crystal & symmetry & case & theory & minimum interatomic distance r$_{min}$ for O-O pairs [Å] & minimum O–Co nearest-neighbor distance [Å] & minimum O–Si nearest-neighbor distance [Å] & minimum interatomic distance r$_{min}$ for Co-Co pairs [Å] & minimum Co–Si nearest-neighbor distance [Å] & minimum interatomic distance r$_{min}$ for Si-Si pairs [Å] \\
\hline
CoSi & P213 & randomly placed interstitial O atoms, 3.1 per 100 lattice sites, begun with parallel moments & GGA-PBEsol & 2.52 & 1.83 & 1.70 & 2.36 & 2.08 & 2.41 \\